Q: What does optB88-vdW//rev-vdW-DF2 give for SiCl₄ on the Si-terminated (112) surface of tetragonal MoSi₂ bearing 8.1 CO species per nm² (1.24 nm² cell) (remark: the same calculation in rev-vdW-DF2 missed its lab check on clean surfaces; the surface itself rearranges; the layer rearranges into a lower form than its reference; an adsorbed state may be short-lived; the layer has a lower arrangement that the search missed; may include a further rebuilding of the surface)?
A: The ΔE_ads (negative for stable adsorption) is -0.66 eV and the ΔE_ads relative to the clean surface (positive = weaker adsorption) is -0.15 eV.

Q: What does rev-vdW-DF2 give for CH₃CHNCH₃ on η2-CuAl(001), Al/Cu termination, axes chosen so that b < c < a (remark: this method missed its lab check)?
A: The ΔE_ads (negative for stable adsorption) is -1.81 eV and the formation energy E_f with respect to gaseous CH₄, NH₃ and H₂ is 1.65 eV.

Task: estimate the RPBE//rev-vdW-DF2 result for CO adsorbed on Mo(110) precovered with 6.2 I per nm² (1.12 nm² cell) (remark: the same calculation in rev-vdW-DF2 missed its lab check on clean surfaces).
Answer: ΔE_ads (negative for stable adsorption) -1.12 eV and ΔE_ads relative to the clean surface (positive = weaker adsorption) 0.33 eV

Q: What does r2SCAN+rVV10//rev-vdW-DF2 give for CuCl adsorbed on Al/Cu-terminated θ-CuAl2(101) (remark: the same calculation in rev-vdW-DF2 missed its lab check)?
A: The ΔE_ads (negative for stable adsorption) is -4.01 eV and the formation energy relative to Cu(s), HCl(g) and H₂(g) is -1.54 eV.

Task: estimate the r2SCAN+rVV10 result for C₂H₆ on clean β-Si₃N₄(0001) (coverage 0.67 per nm², intact) (remark: not checked against measurements; the surface is metastable, as it has a lower form; at best metastable, as a reacted form is lower in r2SCAN+rVV10).
Answer: binding energy to the surface (negative if bound) -0.57 eV

Task: estimate the r2SCAN+rVV10//rev-vdW-DF2 result for TaI₅ on Al-terminated Al₃Ta(110) with 7.2 preadsorbed CH₃ per nm² (1.4 nm² cell) (remark: the same calculation in rev-vdW-DF2 missed its lab check on clean surfaces; the layer has a lower arrangement that the search missed).
Answer: ΔE_ads (negative for stable adsorption) -0.71 eV

Q: What does r2SCAN+rVV10 give for TaCl₅ on the bare (110) surface of rutile TiO₂ (coverage 0.87 per nm², intact) (remark: not checked against measurements; depends on the slab's thickness; at best metastable, as a reacted form is lower in r2SCAN+rVV10)?
A: The binding energy to the surface (negative if bound) is -0.88 eV.

Task: estimate the r2SCAN+rVV10 result for BCl₃ adsorbed on the clean Ni(100) surface (coverage 1.04 per nm², intact) (remark: this method missed its lab check; at best metastable, as a reacted form is lower in r2SCAN+rVV10).
Answer: binding energy to the surface (negative if bound) -1.97 eV

Task: estimate the r2SCAN+rVV10 result for F2 adsorbed on a free monolayer of WS2 (coverage 0.72 per nm², intact) (remark: not checked against measurements; at best metastable, as a reacted form is lower in r2SCAN+rVV10).
Answer: binding energy to the surface (negative if bound) -0.12 eV

Q: What does rev-vdW-DF2 give for Ni(CH₂CHCH₂)₂* on Al/Ni-terminated NiAl(110) precovered with 10.7 H*/nm² (0.94 nm² cell) (remark: this method missed its lab check on clean surfaces; the layer rearranges into a higher form than its reference, and a lower one may exist)?
A: The ΔE_ads (negative for stable adsorption) is -0.78 eV and the ΔE_ads relative to the clean surface (positive = weaker adsorption) is 0.18 eV.

Task: estimate the r2SCAN+rVV10//rev-vdW-DF2 result for Si₂Cl₆/Si-terminated NbSi₂(101̄2) with an F precoverage of 13.7 nm⁻² (1.53 nm² cell) (remark: the same calculation in rev-vdW-DF2 missed its lab check on clean surfaces; the surface itself rearranges; may include a further rebuilding of the surface).
Answer: ΔE_ads (negative for stable adsorption) -0.60 eV and ΔE_ads relative to the clean surface (positive = weaker adsorption) -0.05 eV

Q: What does HSE06-D3//r2SCAN+rVV10 give for NF3 adsorbed on Ge(100)-(2×1), with one OH and one H on each dimer, and every OH on the same side of the row (coverage 0.78 per nm², intact) (remark: not checked against measurements; at best metastable, as a reacted form is lower in r2SCAN+rVV10)?
A: The binding energy to the surface (negative if bound) is -0.14 eV.

Task: estimate the r2SCAN+rVV10//rev-vdW-DF2 result for Al(CH3)3 adsorbed on Al/Sc-terminated Al3Sc(111) precovered with 2.5 (MeCp) per nm² (2.03 nm² cell) (remark: the same calculation in rev-vdW-DF2 missed its lab check on clean surfaces; the surface itself rearranges; may include a further rebuilding of the surface).
Answer: ΔE_ads (negative for stable adsorption) -0.70 eV

Q: What does rev-vdW-DF2//r2SCAN+rVV10 give for ZrCp(NMe2)3 adsorbed on hydroxylated monoclinic HfO2(001), with 7.6 bridging OH per nm² (coverage 0.95 per nm², intact) (remark: not checked against measurements; at best metastable, as a reacted form is lower in r2SCAN+rVV10)?
A: The binding energy to the surface (negative if bound) is -0.98 eV.

Task: estimate the r2SCAN+rVV10 result for MeOH adsorbed on α-cristobalite SiO2(101) with 4.9 NH2 per nm² (coverage 0.61 per nm², intact) (remark: not checked against measurements; the surface is metastable, as it has a lower form).
Answer: binding energy to the surface (negative if bound) -0.61 eV

Q: What does RPBE//rev-vdW-DF2 give for RhF₆ adsorbed on Si-terminated MnP-structured RhSi(011) (b < a < c) precovered with 10.1 F nm⁻² (1.58 nm² cell) (remark: the same calculation in rev-vdW-DF2 missed its lab check on clean surfaces; the surface itself rearranges; it may split as it lands; the layer has a lower arrangement that the search missed; may include a further rebuilding of the surface)?
A: The ΔE_ads (negative for stable adsorption) is -3.85 eV.

Q: What does rev-vdW-DF2 give for SiH3Cl adsorbed on Ni-terminated δ-Ni2Si(100) (axes b < a < c) precovered with 2.9 CH2CHCH2 per nm² (1.05 nm² cell) (remark: this method missed its lab check on clean surfaces; the layer rearranges into a higher form than its reference, and a lower one may exist)?
A: The ΔE_ads (negative for stable adsorption) is -1.11 eV.

Q: What does optB88-vdW//rev-vdW-DF2 give for SiH₃N(CH₃)₂ on Si-terminated TaSi₂(101̄2) with 7.9 preadsorbed CH₃O per nm² (1.53 nm² cell) (remark: the same calculation in rev-vdW-DF2 missed its lab check on clean surfaces; the surface itself rearranges; the layer rearranges into a lower form than its reference; an adsorbed state may be short-lived; it may split as it lands; the layer has a lower arrangement that the search missed; the search may have missed a lower arrangement of the layer; may include a further rebuilding of the surface)?
A: The ΔE_ads (negative for stable adsorption) is -0.48 eV.

Task: estimate the optB88-vdW//rev-vdW-DF2 result for the SiCl₄/NiSi(111) adsorption system (Ni/Si-terminated, 6.9 CO/nm² preadsorbed) (1.16 nm² cell) (remark: the same calculation in rev-vdW-DF2 missed its lab check on clean surfaces; the surface itself rearranges).
Answer: ΔE_ads (negative for stable adsorption) -0.69 eV and ΔE_ads relative to the clean surface (positive = weaker adsorption) -0.17 eV

Task: estimate the r2SCAN+rVV10//rev-vdW-DF2 result for the Ir(CH₂CHCH₂)(CO)₃/Ir(100) adsorption system (remark: the same calculation in rev-vdW-DF2 missed its lab check).
Answer: ΔE_ads (negative for stable adsorption) -5.78 eV and reaction energy to form it from solid iridium and gaseous CH₄, H₂O and H₂ 5.12 eV

Task: estimate the r2SCAN+rVV10 result for SiH₂Cl₂ on OH/H-terminated GaAs(110), one OH per top Ga and one H per top As (coverage 0.74 per nm², intact) (remark: not checked against measurements; the surface is metastable, as it has a lower form; at best metastable, as a reacted form is lower in r2SCAN+rVV10).
Answer: binding energy to the surface (negative if bound) -0.69 eV

Task: estimate the RPBE-D3//r2SCAN+rVV10 result for CF₂ on NH₂/H-terminated GaN(101̄0), one NH₂ per top Ga and one H per top N (coverage 1.01 per nm², intact) (remark: not checked against measurements; at best metastable, as a reacted form is lower in r2SCAN+rVV10).
Answer: binding energy to the surface (negative if bound) -0.91 eV

Q: What does ωB97M-V//r2SCAN+rVV10 give for Ta(NMe2)5 adsorbed on bare hexagonal La2O3(0001) (coverage 0.83 per nm², intact) (remark: not checked against measurements)?
A: The binding energy to the surface (negative if bound) is -1.49 eV.

Task: estimate the vdW-DF2 result for C2H4 adsorbed on bare Cu(100) (coverage 0.99 per nm², intact) (remark: the same calculation in r2SCAN+rVV10 missed its lab check).
Answer: binding energy to the surface (negative if bound) -0.26 eV